Simulation summary

| Compound | Symmetry | Case | Method | Remark | Result | expt. |
|---|---|---|---|---|---|---|
| (110)-oriented tetragonal Ru1 Ta2 surface | #123 | film thickness 9.0 Å | AM05 | - | density of states within about 0.2 eV of the Fermi energy 0.936 states/eV per atom | - |
| orthorhombic C1 Ge5 Si2 | #35 | boron at the carbon position, 1 of 4 replaced | r2SCAN | - | cell length a 7.514 Å; length of lattice vector b 7.574 Å; length of lattice vector c 5.342 Å; mean dopant–neighbour distance over the 4 closest atoms 2.134 Å; volume change per atom 0.848 % | - |
| hexagonal TiS (titanium monosulfide) | #194 | chlorine at the sulfur position, 1 of 18 replaced | optB88-vdW | - | density of states within about 0.4 eV of the Fermi energy 0.674 states/eV per atom | - |
| (110)-oriented orthorhombic K2 Pd3 Se4 surface | #69 | film thickness 10.9 Å | HSE06 | - | calculated E_gap 0.00 eV | - |
| tetragonal Al2 K1 Na1 Si2 | #99 | neutral sodium-site vacancy, supercell size: 48 atoms | r2SCAN | - | largest displacement of a host atom 0.114 Å | - |
| rhombohedral C2 Si1 W1 | #160 | - | PBEsol | - | single-crystal elastic constant C13 125.8 GPa; single-crystal elastic constant C33 463.1 GPa; single-crystal elastic constant C44 80.03 GPa; polycrystalline Poisson's ratio ν (Hill average) 0.289; aggregate compressional wave velocity V_P 6.746 km/s; polycrystalline transverse sound velocity 3.676 km/s | - |
| monoclinic Cd6 S2 Se1 Te3 | #8 | neutral copper in an interstitial position, supercell size: 36 atoms | PBEsol | - | largest displacement of a host atom 0.138 Å | - |
| monoclinic Br4 Cl2 Re1 Tl2 | #12 | - | PBEsol+SOC | not the ground state | net spin moment 0.32 μ_B/atom | - |
| hexagonal Al5 W1 | #182 | iridium at the tungsten position, 1 of 8 replaced | PBEsol | doubtful | substitutional energy -0.70 eV | - |
| trigonal Ir3 Si2 | #164 | - | HSE06 | - | density of states within about 0.4 eV of the Fermi energy 0.155 states/eV per atom | - |
| orthorhombic Cd1 S1 Te3 Zn3 | #25 | neutral cadmium-site vacancy, 32-atom supercell, referenced to the pure elements | PBEsol | - | E_f 2.00 eV | - |
| orthorhombic ScVO4 (scandium vanadate) | #63 | titanium at the vanadium position, 1 of 6 replaced | r2SCAN+rVV10 | - | total spin moment m_s of the cell 1 Bohr magnetons; max. atomic spin moment m_s 0.294 Bohr magnetons | - |
| orthorhombic Ge1 O2 Sn1 Sr6 | #44 | - | vdW-DF-cx | doubtful: it includes the strain energy of another functional's geometry | ΔH_f -1.60 eV per atom | - |
| LiNbO3-type TiNiO3 | - | - | MGGAC | not the ground state | max. atomic spin moment m_s 1.692 Bohr magnetons | TiNiO3 (ilmenite, R-3): ordered moment = 2.25 μB (for Ni) |
| orthorhombic La2 Rh1 Sn4 | #38 | - | HSE06 | - | density of states within about 0.2 eV of the Fermi energy 0.421 states/eV per atom | - |
| orthorhombic C3 Ge1 Si8 | #25 | neutral silicon-on-carbon antisite defect (next to 1 C), supercell size: 24 atoms | r2SCAN | - | largest displacement of a host atom 0.366 Å | - |
| trigonal C8 Mo1 Si3 Ta4 | #156 | - | HSE06 | - | density of states within about 0.4 eV of the Fermi energy 0.330 states/eV per atom | - |
| AgAlSe2 | P42/m | - | HSE06 | - | ΔH_f -0.73 eV per atom | - |
| (100)-oriented monoclinic Hg1 S2 Zr1 surface | #15 | film thickness 12.4 Å | BLYP | doubtful: it includes the strain energy of another functional's geometry | γ_surf 0.36 J m⁻² | - |
| monoclinic P2 Sr1 | #14 | arsenic at the phosphorus position (site 2 of 3), 1 of 24 replaced | HSE06 | doubtful: it includes the strain energy of another functional's geometry | substitutional energy 0.11 eV | - |
| (001)-oriented cubic F6 Mo1 Na1 surface | #225 | film thickness 12.6 Å | r2SCAN | - | mean NN distance 1.923 Å; vertical distance between the film's topmost and bottommost nuclei 12.14 Å; closest atom–atom distance 1.824 Å | - |
| (10-10)-oriented trigonal Ag2 Cr2 Se6 Ti1 surface | #162 | film thickness 10.8 Å | PBEsol+DMFT | - | maximum long-time d-shell magnetic moment in the paramagnetic phase 3.279 Bohr magnetons; largest instantaneous d-shell moment m_inst 3.511 Bohr magnetons | - |
| orthorhombic Sr2Ta2O7 (strontium pyrotantalate) | #63 | potassium at the strontium position (12-fold site), 1 of 8 replaced | optB88-vdW | - | calculated max. energy gap near E_F 3.065 eV; calculated energy gap between occupied and unoccupied states 0.000 eV | undoped Sr2Ta2O7 (Cmcm): band gap = 4.5 eV |
| monoclinic BaWO4 (barium tungstate) | #11 | (001) facet, film thickness 21.8 Å | r2SCAN | - | γ_surf 0.39 J m⁻² | - |